formula & symmetry & case & method & longitudinal modulus (at small strain) [GPa] \\
\hline
aluminium arsenide & F-43m, #216 & uniaxial strain ε$_{zz}$, z ⊥ (100), ε$_{xx}$ = ε$_{yy}$ = ε$_{xy}$ = 0 & r2SCAN & 117 \\